Calculated properties

## Sc2AgAu3 in P4mm
r2SCAN meta-GGA results
elastic constant (C11): 153 GPa
elastic constant (C12): 112 GPa
elastic constant (C13): 88.6 GPa
elastic constant (C33): 223 GPa
elastic constant (C44): 53.4 GPa
elastic constant (C66): 90.5 GPa

## monoclinic Ca3CuAg in P21/m
r2SCAN meta-GGA results
elastic constant (C44): 20.0 GPa
elastic constant (C55): 14.7 GPa
elastic constant (C66): 19.9 GPa
elastic constant (C15): -1.8 GPa
elastic constant (C25): 4.3 GPa
elastic constant (C35): -5.5 GPa

## Ba6Sr3Mg in P21/m
r2SCAN meta-GGA results
elastic constant (C46): 0.1 GPa

## SrMg5Bi4 in P-3m1
r2SCAN+rVV10 results
elastic constant (C11): 70.3 GPa
elastic constant (C12): 32.4 GPa
elastic constant (C13): 20.8 GPa
elastic constant (C33): 73.0 GPa
elastic constant (C44): 18.3 GPa
elastic constant (C14): -3.1 GPa